Task: estimate the LAK ΔSCF on r2SCAN geometries result for an In atom (with a share of the trapped electrons; neighbours O at 2.18, 2.18, 2.22, 2.28 and 2.46 Å; nearest metal Zn at 2.89 Å; 3.85 Å from the defect) at interstitial H (charge -1; as a hydroxyl; nearest metals Ga at 2.3 Å, Zn at 2.4 Å, Zn at 2.7 Å, Ga at 2.8 Å and In at 2.9 Å) in amorphous InGaZnO4 of low density (5.53 g/cm³) (remark: not checked against measurements; a learned potential made the glass; metals trap two of the electrons, and in HSE06 such forms are almost never as stable as charge +1; without the cell's charged background, about 0.2 eV higher per unit of positive charge).
Answer: In 3d binding energy relative to the average for indium in the defect-free film -0.18 eV